Relaxed structures from a DFT study of one Ne atom in amorphous Al2SiO5

They can include metastable forms, forms that only their symmetry keeps from distorting, and reference structures, such as a clean host or a free molecule. Many lattices were held, and may come from another functional. Learned potentials proposed many of the starting structures, and made any amorphous part.

A cell of the film with one added Ne (28 Al, 1 Ne, 70 O and 14 Si atoms), relaxed in r2SCAN+rVV10:
113
Lattice="10.8917 -0.079 0.1171 -0.082 11.3773 -0.0126 0.1169 -0.006 10.499" pbc="T T T"
Si 7.966 9.812 0.134
Al 9.349 3.238 0.208
O 0.67 11.322 0.338
O 6.238 6.293 0.44
O 1.877 6.244 0.483
Al 0.28 7.689 0.627
O 1.712 8.854 0.585
O 8.299 8.256 0.661
O 10.76 2.478 0.831
O 5.261 0.758 0.89
Al 3.803 2.042 1.001
Si 0.882 10.126 1.326
O 2.106 2.109 1.446
O 4.075 7.547 1.365
O 7.222 10.603 1.379
O 8.636 4.154 1.485
O 10.414 9.108 1.558
O 7.419 1.97 1.837
Al 2.969 6.207 1.843
Si 6.57 0.611 1.86
O 4.366 5.152 2.022
Al 5.549 6.63 2.048
O 10.337 6.693 2.048
Si 0.777 2.78 2.061
Al 9.026 7.963 2.291
O 0.997 4.323 2.466
Si 7.755 3.428 2.622
O 4.317 2.384 2.728
O 1.714 10.334 2.671
O 7.056 7.419 2.767
O 6.441 4.293 2.999
Al 0.471 5.848 3.076
O 0.146 1.852 3.184
O 2.119 6.652 3.296
O 6.105 0.391 3.42
Al 4.749 3.982 3.476
O 8.577 3.047 3.942
O 9.086 8.63 3.875
O 4.989 6.914 3.952
Al 4.578 1.302 4.138
Si 6.372 7.736 4.229
Al 9.65 1.77 4.264
Al 2.215 10.093 4.279
O 5.987 9.331 4.426
O 8.671 0.337 4.564
O 3.646 11.177 4.595
O 3.516 4.834 4.704
O 10.698 5.821 4.749
Al 7.069 10.822 4.657
Al 3.251 6.744 4.833
O 2.395 2.189 4.967
O 5.176 2.77 5.014
O 3.224 8.737 5.038
Ne 8.211 5.081 5.305
O 0.817 10.285 5.31
Si 8.742 8.37 5.416
O 7.386 7.419 5.45
Al 4.623 9.966 5.516
O 10.54 1.387 5.808
Al 2.808 3.683 5.838
O 5.995 -0.016 5.936
Si 1.223 1.783 6.038
Si 0.112 6.651 6
O 8.216 9.813 5.968
O 1.709 7.002 6.118
Al 9.344 11.243 6.179
O 9.994 7.854 6.273
Al 5.496 3.48 6.578
O 4.069 6.78 6.618
O 1.207 3.311 6.732
O 6.037 5.094 6.837
Si 1.002 10.534 6.918
O 1.837 0.624 6.987
Al 2.953 8.198 7.096
O 4.514 9.301 7.145
O 3.857 3.463 7.261
O 10.541 5.589 7.311
Al 6.664 0.63 7.408
O 8.398 0.66 7.432
O 1.834 9.419 7.641
O 10.373 10.719 7.563
O 6.455 2.396 7.654
O 8.513 4.011 7.666
Si 5.18 6.176 7.653
Si 9.382 5.234 8.353
O 5.951 7.414 8.409
Al 0.731 3.474 8.488
O 1.945 5.089 8.511
Al 5.585 9.267 8.548
Si 7.601 3.109 8.648
O 5.762 11.18 8.652
Al 9.619 0.609 8.814
O 0.129 1.744 8.785
O 8.498 6.392 8.944
O 2.94 7.513 8.948
Al 3.413 3.927 8.967
O 4.581 5.359 8.989
Si 1.737 6.436 9.338
O 2.076 2.947 9.451
O 10.246 4.306 9.452
O 0.305 7.157 9.457
O 7.104 9.131 9.488
O 8.543 2.112 9.558
O 6.93 4.003 9.753
Al 7.321 7.301 9.801
Al 4.587 11.307 9.949
O 4.466 9.559 9.955
O 9.096 10.795 9.976
O 3.282 0.877 10.128
Al 1.47 1.461 10.232
Al 5.555 4.763 10.43
O 4.401 3.415 10.459
Al 3.398 8.344 10.509

A cell of the film with one added Ne (28 Al, 1 Ne, 70 O and 14 Si atoms), relaxed in r2SCAN+rVV10:
113
Lattice="10.8917 -0.079 0.1171 -0.082 11.3773 -0.0126 0.1169 -0.006 10.499" pbc="T T T"
Si 7.945 9.824 0.144
Al 9.338 3.244 0.214
O 0.664 11.312 0.324
O 6.223 6.275 0.44
O 1.884 6.245 0.491
Al 0.299 7.669 0.647
O 8.285 8.26 0.65
O 1.722 8.846 0.595
O 10.764 2.488 0.818
O 5.289 0.782 0.886
Al 3.798 2.049 1.006
Si 0.878 10.119 1.316
O 4.077 7.528 1.378
O 7.227 10.612 1.403
O 2.095 2.093 1.462
O 8.648 4.154 1.511
O 10.414 9.094 1.534
Si 6.581 0.625 1.879
O 7.44 1.98 1.909
Al 2.958 6.194 1.861
O 4.338 5.137 2.048
Si 0.77 2.796 2.053
Al 5.546 6.587 2.061
O 10.333 6.693 2.072
Al 9.013 7.963 2.267
O 1.032 4.341 2.424
O 4.317 2.377 2.729
Si 7.755 3.465 2.664
O 7.057 7.395 2.75
O 1.694 10.342 2.668
O 6.425 4.329 2.991
Al 0.467 5.831 3.084
O 0.085 1.928 3.189
O 2.105 6.657 3.308
O 6.095 0.372 3.427
Al 4.738 3.979 3.481
O 9.036 8.713 3.812
O 8.544 3.151 4.029
O 5.002 6.897 3.964
Al 4.582 1.294 4.138
Si 6.397 7.706 4.224
Al 9.612 1.844 4.304
Al 2.215 10.094 4.27
O 6.008 9.299 4.451
O 8.644 0.391 4.586
O 3.649 11.17 4.593
O 3.514 4.832 4.71
Al 7.077 10.81 4.658
O 10.699 5.713 4.762
Al 3.254 6.739 4.835
O 2.385 2.2 4.965
O 5.183 2.765 5.004
O 3.219 8.732 5.031
O 0.822 10.314 5.3
O 7.462 7.359 5.402
Si 8.769 8.38 5.355
Al 4.625 9.95 5.513
O 10.537 1.41 5.814
Al 2.802 3.689 5.843
O 5.998 -0.039 5.938
Si 1.221 1.792 6.043
Si 0.125 6.619 5.97
O 8.245 9.806 5.954
O 1.721 6.965 6.103
O 10.067 7.866 6.131
Al 9.343 11.265 6.175
Al 5.505 3.485 6.562
O 4.075 6.782 6.614
O 1.208 3.319 6.745
O 6.055 5.101 6.806
Si 1.01 10.549 6.908
O 1.853 0.634 6.986
Al 2.947 8.191 7.095
O 4.496 9.301 7.148
O 3.866 3.462 7.254
O 10.521 5.646 7.331
Al 6.656 0.624 7.406
O 8.39 0.654 7.439
O 6.458 2.394 7.638
O 8.521 4.004 7.629
Si 5.196 6.176 7.634
O 1.808 9.403 7.623
O 10.387 10.764 7.55
Si 9.367 5.227 8.349
O 5.955 7.418 8.399
Al 0.734 3.464 8.503
O 1.949 5.081 8.518
Ne 9.529 8.63 8.512
Si 7.616 3.1 8.622
Al 5.563 9.271 8.552
O 5.746 11.182 8.65
Al 9.62 0.614 8.817
O 0.137 1.74 8.789
Al 3.419 3.923 8.96
O 4.598 5.349 8.964
O 8.45 6.334 8.979
O 2.938 7.509 8.95
Si 1.742 6.426 9.346
O 10.237 4.297 9.443
O 2.089 2.938 9.454
O 0.306 7.127 9.484
O 7.062 9.138 9.518
O 8.552 2.114 9.551
O 6.947 3.985 9.738
Al 7.302 7.301 9.813
O 4.451 9.561 9.963
O 9.064 10.818 9.984
Al 4.594 11.309 9.966
O 3.287 0.874 10.151
Al 1.471 1.455 10.237
Al 5.572 4.752 10.397
O 4.404 3.42 10.459
Al 3.404 8.329 10.522

A cell of the film with one added Ne (28 Al, 1 Ne, 70 O and 14 Si atoms), relaxed in r2SCAN+rVV10:
113
Lattice="10.8917 -0.079 0.1171 -0.082 11.3773 -0.0126 0.1169 -0.006 10.499" pbc="T T T"
Si 7.989 9.808 0.133
Al 9.359 3.244 0.225
O 6.261 6.27 0.437
O 0.684 11.326 0.355
O 1.863 6.25 0.479
Al 0.312 7.678 0.624
O 1.744 8.857 0.598
O 8.311 8.247 0.652
O 10.798 2.506 0.824
O 5.345 0.802 0.87
Al 3.833 2.048 1.011
O 4.082 7.471 1.329
Si 0.893 10.12 1.333
O 7.266 10.611 1.385
O 2.128 2.118 1.468
O 8.685 4.156 1.532
O 10.429 9.097 1.538
Al 2.957 6.155 1.841
Si 6.629 0.628 1.869
O 7.499 1.975 1.913
Al 5.556 6.584 2.05
O 10.353 6.689 2.045
Si 0.803 2.82 2.061
O 4.359 5.12 2.051
Al 9.041 7.954 2.276
Ne 4.425 9.888 2.252
O 1.073 4.367 2.433
O 4.352 2.362 2.736
Si 7.789 3.462 2.68
O 7.066 7.407 2.749
O 1.686 10.338 2.697
O 6.452 4.315 2.998
Al 0.483 5.86 3.082
O 0.116 1.962 3.202
O 2.132 6.661 3.298
O 6.141 0.374 3.421
Al 4.763 3.969 3.485
O 9.106 8.638 3.851
O 5.008 6.905 3.952
Al 4.629 1.283 4.146
O 8.566 3.141 4.051
Si 6.406 7.706 4.224
Al 9.64 1.835 4.314
Al 2.225 10.098 4.293
O 6.028 9.301 4.459
O 8.682 0.372 4.582
O 3.669 11.174 4.607
O 3.531 4.825 4.71
O 10.684 5.798 4.747
Al 7.104 10.809 4.663
Al 3.269 6.735 4.826
O 2.403 2.187 4.976
O 5.208 2.762 5.011
O 3.238 8.736 5.042
O 0.827 10.294 5.322
O 7.456 7.351 5.412
Si 8.779 8.353 5.392
Al 4.647 9.954 5.52
O 10.56 1.389 5.824
Al 2.824 3.678 5.845
O 6.019 -0.023 5.933
O 8.25 9.798 5.946
Si 0.131 6.637 5.99
Si 1.243 1.78 6.056
O 1.73 6.978 6.104
Al 9.371 11.24 6.178
O 10.037 7.857 6.252
Al 5.529 3.483 6.569
O 4.093 6.776 6.609
O 1.229 3.308 6.751
O 6.077 5.098 6.808
Si 1.02 10.53 6.929
O 1.859 0.618 7.003
Al 2.974 8.19 7.087
O 4.53 9.295 7.148
O 3.889 3.46 7.255
O 10.566 5.592 7.316
Al 6.682 0.625 7.407
O 8.416 0.648 7.436
O 8.538 4.006 7.638
Si 5.215 6.174 7.632
O 1.849 9.404 7.637
O 10.391 10.715 7.571
O 6.481 2.393 7.652
Si 9.398 5.229 8.343
O 5.976 7.411 8.401
Al 0.753 3.46 8.507
O 1.965 5.077 8.524
Si 7.642 3.097 8.633
Al 5.598 9.264 8.551
O 5.775 11.176 8.649
Al 9.645 0.601 8.817
O 0.154 1.735 8.796
O 8.511 6.383 8.937
O 2.958 7.501 8.941
Al 3.439 3.922 8.959
O 4.62 5.345 8.963
Si 1.746 6.435 9.33
O 2.116 2.924 9.445
O 0.32 7.17 9.444
O 10.254 4.3 9.451
O 7.117 9.13 9.491
O 8.574 2.105 9.56
O 6.986 3.992 9.75
Al 7.34 7.296 9.802
O 4.487 9.552 9.962
O 9.122 10.783 9.973
Al 4.629 11.306 9.97
O 3.315 0.86 10.179
Al 1.496 1.458 10.253
Al 5.597 4.751 10.394
O 4.429 3.419 10.456
Al 3.419 8.324 10.505

A cell of the film with one added Ne (28 Al, 1 Ne, 70 O and 14 Si atoms), relaxed in r2SCAN+rVV10:
113
Lattice="10.8917 -0.079 0.1171 -0.082 11.3773 -0.0126 0.1169 -0.006 10.499" pbc="T T T"
Si 7.914 9.799 0.125
Al 9.324 3.229 0.234
O 0.658 11.293 0.327
O 1.842 6.268 0.444
O 6.206 6.264 0.438
Al 0.282 7.648 0.598
O 8.246 8.244 0.65
O 1.708 8.834 0.568
O 5.227 0.756 0.904
O 10.75 2.487 0.866
Al 3.774 2.028 1.016
Si 0.868 10.085 1.303
O 4.028 7.468 1.37
O 7.152 10.593 1.357
O 2.072 2.077 1.493
O 8.638 4.118 1.548
O 10.401 9.06 1.51
Al 2.888 6.109 1.842
Si 6.527 0.602 1.882
O 7.378 1.965 1.906
O 4.31 5.101 2.03
O 10.313 6.663 2.025
Si 0.793 2.878 2.063
Al 5.503 6.575 2.055
Ne 9.596 0.186 2.163
O 1.149 4.443 2.323
Al 9.005 7.935 2.255
O 4.29 2.36 2.742
Si 7.709 3.438 2.679
O 7.024 7.389 2.745
O 1.651 10.309 2.677
O 6.39 4.324 2.984
Al 0.457 5.864 3.071
O 0.101 2.213 3.322
O 2.091 6.676 3.299
O 6.066 0.353 3.438
Al 4.712 3.963 3.481
O 9.082 8.623 3.828
O 4.973 6.877 3.959
O 8.446 3.118 4.071
Al 4.525 1.283 4.16
Si 6.367 7.691 4.219
Al 2.187 10.056 4.276
Al 9.591 1.883 4.367
O 5.988 9.286 4.453
O 8.625 0.407 4.623
O 3.622 11.134 4.591
O 3.475 4.806 4.701
O 10.663 5.736 4.737
Al 7.055 10.813 4.673
Al 3.229 6.719 4.823
O 2.422 2.134 5.001
O 5.156 2.753 5.017
O 3.197 8.705 5.045
O 0.795 10.277 5.313
O 7.427 7.338 5.399
Si 8.75 8.338 5.369
Al 4.608 9.931 5.515
O 10.538 1.36 5.838
Al 2.804 3.653 5.851
O 8.226 9.784 5.925
O 5.892 11.325 5.942
Si 0.093 6.595 5.978
Si 1.227 1.744 6.058
O 1.689 6.944 6.098
O 10.005 7.822 6.22
Al 9.325 11.23 6.191
Al 5.496 3.459 6.579
O 4.053 6.749 6.606
O 1.206 3.274 6.744
O 6.036 5.076 6.823
Si 0.978 10.5 6.926
O 1.825 0.584 7.017
Al 2.937 8.169 7.078
O 4.484 9.277 7.146
O 3.854 3.435 7.27
O 10.512 5.559 7.305
Al 6.635 0.602 7.427
O 8.371 0.619 7.46
Si 5.165 6.15 7.641
O 1.797 9.365 7.628
O 10.351 10.693 7.575
O 6.443 2.371 7.665
O 8.492 3.986 7.655
Si 9.353 5.213 8.35
O 5.923 7.39 8.406
Al 0.711 3.455 8.499
O 1.925 5.064 8.495
Al 5.543 9.248 8.554
Si 7.593 3.082 8.653
O 5.713 11.164 8.668
Al 9.606 0.58 8.831
O 0.111 1.726 8.809
O 8.468 6.368 8.945
O 2.933 7.487 8.922
Al 3.394 3.902 8.969
O 4.57 5.325 8.976
Si 1.714 6.427 9.295
O 0.282 7.149 9.414
O 2.048 2.946 9.488
O 10.215 4.288 9.459
O 7.077 9.116 9.462
O 8.533 2.093 9.577
O 6.931 3.978 9.764
Al 7.286 7.28 9.797
O 4.439 9.526 9.975
O 9.067 10.775 9.992
Al 4.549 11.28 9.975
O 3.251 0.866 10.149
Al 1.444 1.447 10.257
Al 5.541 4.734 10.419
O 4.383 3.39 10.461
Al 3.385 8.281 10.514

A cell of the film with one added Ne (28 Al, 1 Ne, 70 O and 14 Si atoms), relaxed in r2SCAN+rVV10:
113
Lattice="11.0831 -0.0884 0.2983 -0.0924 10.9986 0.2826 0.3009 0.2823 11.0026" pbc="T T T"
O 2.816 7.266 0.798
Si 1.625 8.359 0.797
O 4.743 0.02 0.973
O 0.125 1.48 0.964
Si 4.136 6.331 0.961
O 0.235 7.716 1.234
Al 6.739 7.757 1.267
Al 9.54 1.325 1.431
Al 1.661 1.967 1.414
O 8.899 10.676 1.367
O 9.464 4.871 1.751
O 5.294 7.083 1.768
O 2.007 9.567 1.785
O 7.096 3.269 1.89
O 3.824 5.071 1.894
Al 9.839 6.766 1.891
O 8.398 7.823 1.857
O 6.567 9.373 2.092
O 1.799 3.535 2.303
Al 8.317 9.486 2.454
O 4.404 2.607 2.602
Si 5.456 10.486 2.569
Si 3.387 3.822 2.73
O 6.466 0.66 2.867
Al 8.521 3.867 2.869
O 2.086 0.93 2.956
O 9.191 2.147 3.002
Al 6.063 2.325 2.965
Al 2.666 10.233 3.216
O 4.326 9.911 3.513
O 9.788 6.631 3.653
Al 0.979 4.221 3.857
O 7.678 5.035 3.886
O 1.268 5.91 4.02
O 8.8 9.824 4.049
O 3.116 4.094 4.312
Al 0.096 7.104 4.341
O 0.742 2.508 4.42
O 10.08 4.069 4.398
O 0.077 8.835 4.438
Si 1.419 0.9 4.545
Al 10.05 2.219 4.579
O 6.603 2.801 4.606
O 10.843 0.314 4.781
O 2.103 10.291 4.95
Al 9.082 5.55 4.963
Si 10.04 9.815 5.035
O 5.279 6.041 5.12
Al 6.569 4.614 5.223
Ne 4.439 1.075 5.446
Al 3.9 4.928 5.605
Al 7.152 1.625 5.824
O 3.991 8.237 5.804
O 6.74 8.271 5.765
O 8.939 1.95 5.955
O 10.199 6.486 6.047
O 6.867 10.925 5.976
O 1.865 1.222 6.116
Si 5.342 7.426 6.081
Al 2.554 9.08 6.227
O 7.873 5.133 6.312
O 5.192 3.969 6.365
Si 7.447 9.545 6.485
O 9.205 9.659 6.522
O 2.699 5.295 6.709
O 1.181 8.125 6.906
O 6.691 2.18 7.425
Si 1.127 1.209 7.534
O 5.421 6.923 7.61
Al 10.622 6.994 7.644
Al 9.236 2.22 7.685
O 2.731 9.849 7.841
O 11.097 2.337 7.914
Si 5.666 3.387 7.852
O 0.459 5.677 8.014
O 0.244 10.772 8.028
Al 8.042 5.159 8.112
Si 2.105 5.535 8.145
O 7.43 9.391 8.101
O 9.29 3.871 8.243
Al 1.13 9.151 8.447
Al 9.571 10.093 8.434
O 8.913 6.65 8.484
O 9.002 0.743 8.569
O 4.28 3.037 8.605
O 6.512 4.495 8.614
O 2.119 1.463 8.762
O 10.514 8.396 8.792
Al 11.02 3.925 8.87
O 1.94 4.028 8.908
O 2.816 6.723 8.915
Al 4.544 7.036 9.104
Si 2.919 2.735 9.416
Al 3.497 9.986 9.403
O 4.412 0.45 9.493
O 4.83 8.812 9.49
Al 6.541 9.282 9.593
Al 9.042 7.841 9.883
O 9.09 9.67 10.115
O 1.952 9.274 10.177
Al 8.641 0.309 10.367
O 6.764 10.86 10.443
Si 5.549 0.851 10.543
O 4.934 6.143 10.515
O 7.288 7.978 10.515
O 6.088 2.349 10.582
O 10.766 4.172 10.55
O 8.158 4.771 10.609
O 8.771 2.041 11.019
O 2.971 2.559 10.999
O 9.883 6.749 10.994
Al 7.454 3.256 11.131
Si 9.64 5.133 11.109

A cell of the film with one added Ne (28 Al, 1 Ne, 70 O and 14 Si atoms), relaxed in r2SCAN+rVV10:
113
Lattice="11.0831 -0.0884 0.2983 -0.0924 10.9986 0.2826 0.3009 0.2823 11.0026" pbc="T T T"
Ne 1.405 5.242 0.271
O 2.951 7.433 0.837
Si 1.65 8.398 0.8
O 4.737 -0.001 0.954
O 0.126 1.476 0.969
Si 4.17 6.361 0.984
O 0.297 7.668 1.223
Al 6.78 7.738 1.268
Al 9.54 1.332 1.419
Al 1.661 1.962 1.423
O 8.893 10.686 1.356
O 9.471 4.864 1.738
O 5.402 6.965 1.81
O 8.442 7.841 1.84
O 1.931 9.638 1.784
O 7.099 3.258 1.883
O 3.707 5.132 1.892
Al 9.872 6.763 1.877
O 6.567 9.355 2.087
O 1.78 3.52 2.326
Al 8.321 9.496 2.447
O 4.405 2.658 2.55
Si 5.443 10.465 2.553
Si 3.367 3.848 2.722
O 6.431 0.652 2.86
Al 8.522 3.862 2.854
O 2.1 0.945 2.973
O 9.193 2.146 2.997
Al 6.046 2.324 2.95
Al 2.649 10.239 3.215
O 4.306 9.872 3.479
O 9.795 6.62 3.64
Al 0.967 4.216 3.872
O 7.679 5.017 3.881
O 1.266 5.903 4.036
O 8.803 9.845 4.039
O 3.124 4.091 4.312
Al 0.093 7.102 4.339
O 0.737 2.508 4.449
O 10.082 4.065 4.4
O 0.07 8.833 4.43
Si 1.432 0.907 4.558
Al 10.047 2.214 4.577
O 6.565 2.789 4.601
O 10.854 0.314 4.791
Al 9.08 5.544 4.955
Si 10.041 9.821 5.03
O 2.104 10.289 4.951
O 5.279 6.038 5.115
Al 6.561 4.608 5.216
Al 3.897 4.929 5.604
Al 7.127 1.618 5.818
O 3.995 8.231 5.803
O 6.742 8.265 5.763
O 8.918 1.943 5.94
O 10.188 6.488 6.041
O 6.835 10.917 5.974
O 1.912 1.226 6.12
Si 5.344 7.419 6.08
Al 2.558 9.075 6.222
O 7.864 5.135 6.302
O 5.187 3.972 6.368
Si 7.439 9.546 6.481
O 9.197 9.667 6.512
O 2.694 5.301 6.704
O 1.181 8.122 6.898
O 6.67 2.17 7.421
Si 1.137 1.211 7.523
O 5.422 6.913 7.609
Al 10.62 6.995 7.636
Al 9.235 2.216 7.666
O 2.732 9.845 7.834
O 11.099 2.335 7.884
Si 5.657 3.385 7.852
O 0.455 5.68 8.011
O 0.248 10.774 8.007
Al 8.037 5.16 8.101
Si 2.102 5.537 8.14
O 7.436 9.391 8.096
O 9.285 3.869 8.217
Al 1.132 9.154 8.438
Al 9.572 10.096 8.423
O 8.912 6.648 8.479
O 9.004 0.745 8.558
O 4.271 3.046 8.612
O 6.513 4.487 8.613
O 2.107 1.465 8.769
Al 11.014 3.921 8.847
O 10.514 8.399 8.782
O 1.929 4.028 8.896
O 2.817 6.723 8.912
Al 4.545 7.038 9.104
Si 2.909 2.739 9.418
Al 3.504 9.986 9.391
O 4.413 0.454 9.478
O 4.84 8.815 9.472
Al 6.549 9.282 9.589
Al 9.05 7.842 9.876
O 9.096 9.674 10.107
O 1.958 9.283 10.17
Al 8.642 0.314 10.355
O 6.766 10.863 10.433
Si 5.548 0.849 10.531
O 10.725 4.139 10.523
O 4.926 6.161 10.527
O 7.298 7.98 10.513
O 6.082 2.346 10.581
O 8.141 4.782 10.609
O 8.768 2.045 11.006
O 2.96 2.57 11.002
O 9.897 6.743 10.982
Al 7.449 3.257 11.121
Si 9.631 5.128 11.095

A cell of the film with one added Ne (28 Al, 1 Ne, 70 O and 14 Si atoms), relaxed in r2SCAN+rVV10:
113
Lattice="11.0831 -0.0884 0.2983 -0.0924 10.9986 0.2826 0.3009 0.2823 11.0026" pbc="T T T"
O 2.918 7.357 0.75
Si 1.653 8.367 0.786
Si 4.166 6.323 0.927
O 4.734 -0.006 0.957
O 0.116 1.468 0.967
O 0.298 7.655 1.234
Al 6.763 7.739 1.265
Al 9.529 1.326 1.422
Al 1.649 1.964 1.417
O 8.877 10.684 1.359
O 9.47 4.872 1.747
O 3.708 5.085 1.823
O 5.37 6.964 1.769
O 8.425 7.839 1.844
O 1.986 9.582 1.785
O 7.101 3.277 1.883
Al 9.861 6.768 1.886
O 6.551 9.347 2.103
O 1.771 3.521 2.322
O 4.399 2.636 2.548
Al 8.306 9.494 2.451
Si 5.452 10.487 2.559
Si 3.369 3.839 2.709
O 6.467 0.67 2.827
Al 6.05 2.334 2.944
Al 8.524 3.868 2.869
O 2.082 0.937 2.963
O 9.181 2.137 2.997
Al 2.659 10.242 3.214
Ne 3.235 7.436 3.49
O 4.323 9.942 3.521
O 9.778 6.626 3.648
Al 0.915 4.2 3.841
O 7.665 5.026 3.887
O 8.805 9.835 4.04
O 1.221 5.867 4.057
O 3.167 4.116 4.292
Al 0.08 7.096 4.348
O 0.722 2.505 4.44
O 10.045 4.053 4.382
O 0.075 8.828 4.425
Si 1.425 0.903 4.552
Al 10.031 2.195 4.576
O 6.565 2.788 4.602
O 10.848 0.31 4.788
O 2.102 10.287 4.95
Al 9.064 5.55 4.962
Si 10.044 9.812 5.027
O 5.282 6.052 5.13
Al 6.559 4.605 5.226
Al 3.906 4.933 5.607
Al 7.123 1.613 5.82
O 6.771 8.255 5.768
O 8.914 1.942 5.949
O 4.037 8.273 5.879
O 10.172 6.495 6.049
O 6.844 10.912 5.957
O 1.905 1.23 6.112
Si 5.371 7.423 6.104
Al 2.57 9.093 6.236
O 7.865 5.123 6.315
O 5.192 3.978 6.378
Si 7.452 9.548 6.478
O 9.205 9.666 6.511
O 2.702 5.306 6.703
O 1.188 8.131 6.898
O 6.647 2.146 7.42
Si 1.141 1.214 7.521
O 5.469 6.899 7.625
Al 10.617 6.996 7.642
Al 9.251 2.221 7.671
O 2.721 9.871 7.843
O 11.108 2.343 7.888
Si 5.659 3.374 7.857
O 0.461 5.685 8.006
O 0.243 10.782 8.005
Al 8.041 5.156 8.117
Si 2.107 5.544 8.139
O 7.444 9.405 8.096
O 9.298 3.871 8.232
Al 1.126 9.163 8.438
Al 9.567 10.101 8.424
O 8.914 6.649 8.488
O 9.005 0.752 8.561
O 4.272 3.047 8.618
O 6.531 4.456 8.626
O 2.11 1.471 8.765
O 10.512 8.404 8.78
Al 11.026 3.929 8.86
O 1.937 4.037 8.902
O 2.823 6.73 8.907
Al 4.552 7.042 9.091
Si 2.91 2.743 9.42
Al 3.498 9.991 9.397
O 4.41 0.457 9.486
O 4.836 8.82 9.463
Al 6.545 9.289 9.583
Al 9.047 7.849 9.88
O 9.099 9.681 10.109
O 1.947 9.286 10.17
Al 8.64 0.318 10.356
O 6.765 10.865 10.434
Si 5.547 0.851 10.538
O 10.77 4.177 10.541
O 4.958 6.133 10.482
O 7.294 7.99 10.511
O 6.084 2.347 10.597
O 8.164 4.781 10.603
O 8.773 2.051 11.005
O 2.955 2.567 11.003
O 9.892 6.757 10.991
Al 7.454 3.265 11.121
Si 9.646 5.139 11.104

A cell of the film with one added Ne (28 Al, 1 Ne, 70 O and 14 Si atoms), relaxed in r2SCAN+rVV10:
113
Lattice="11.0831 -0.0884 0.2983 -0.0924 10.9986 0.2826 0.3009 0.2823 11.0026" pbc="T T T"
O 2.671 7.145 0.811
Si 1.594 8.351 0.831
O 4.75 0.043 1.016
O 0.152 1.524 1.024
Si 4.075 6.349 0.992
Al 6.721 7.819 1.236
O 0.172 7.806 1.295
O 8.963 10.692 1.378
Al 9.566 1.345 1.452
Al 1.7 1.988 1.457
O 5.178 7.303 1.638
O 9.464 4.874 1.772
O 8.4 7.838 1.796
O 2.081 9.525 1.812
O 7.09 3.28 1.907
Al 9.822 6.772 1.908
O 3.942 5.159 2.065
O 6.616 9.427 2.078
O 1.845 3.578 2.318
Al 8.368 9.488 2.438
O 4.409 2.632 2.624
Si 5.491 10.505 2.595
Si 3.417 3.862 2.785
O 6.493 0.684 2.89
Al 8.521 3.856 2.873
O 2.124 0.919 2.974
O 9.197 2.157 3.028
Al 6.063 2.337 2.992
Al 2.717 10.223 3.239
O 4.38 9.914 3.554
O 9.748 6.631 3.675
Ne 6.779 7.329 3.68
Al 1.003 4.224 3.892
O 7.695 4.964 3.945
O 1.264 5.923 4.011
O 8.81 9.807 4.051
Al 0.079 7.102 4.343
O 0.768 2.493 4.418
O 3.106 4.087 4.371
O 10.125 4.066 4.45
O 0.076 8.829 4.471
Si 1.444 0.887 4.559
Al 10.07 2.218 4.6
O 6.562 2.781 4.65
O 10.859 0.307 4.799
Al 9.095 5.517 5.005
O 2.124 10.274 4.965
Si 10.04 9.813 5.053
O 5.278 6.016 5.205
Al 6.572 4.581 5.285
Al 3.903 4.9 5.672
Al 7.147 1.612 5.849
O 3.99 8.213 5.866
O 6.72 8.261 5.907
O 8.939 1.941 5.967
O 6.839 10.916 5.994
O 1.898 1.212 6.131
O 10.208 6.475 6.066
Si 5.329 7.4 6.175
Al 2.554 9.071 6.26
O 5.195 3.939 6.423
O 7.878 5.12 6.358
Si 7.443 9.559 6.535
O 9.195 9.671 6.536
O 2.692 5.295 6.75
O 1.179 8.119 6.936
Si 1.14 1.203 7.543
O 6.71 2.161 7.461
Al 9.24 2.214 7.7
O 5.404 6.876 7.692
Al 10.624 6.99 7.664
O 11.11 2.335 7.911
Si 5.679 3.359 7.904
O 2.728 9.842 7.876
O 0.451 5.669 8.046
O 0.245 10.771 8.037
Al 8.05 5.149 8.16
Si 2.095 5.536 8.184
O 7.461 9.446 8.153
O 9.297 3.858 8.273
O 8.919 6.645 8.508
Al 1.124 9.15 8.473
Al 9.563 10.094 8.466
O 9.018 0.751 8.606
O 4.286 3.016 8.643
O 6.528 4.466 8.665
O 2.116 1.46 8.785
O 10.505 8.4 8.805
Al 11.026 3.91 8.892
O 1.944 4.025 8.94
O 2.79 6.734 8.95
Al 4.518 7.014 9.172
Si 2.919 2.728 9.444
Al 3.487 9.976 9.441
O 4.418 0.431 9.53
O 4.819 8.795 9.533
Al 6.529 9.287 9.613
Al 9.056 7.841 9.91
O 1.94 9.272 10.213
O 9.109 9.672 10.157
Al 8.657 0.314 10.396
O 7.29 7.967 10.495
O 6.77 10.856 10.478
Si 5.554 0.849 10.575
O 6.096 2.346 10.597
O 10.772 4.147 10.577
O 8.171 4.779 10.63
O 4.862 6.078 10.569
O 2.988 2.555 11.025
O 9.923 6.738 11.001
O 8.774 2.048 11.053
Al 7.456 3.263 11.145
Si 9.658 5.128 11.126
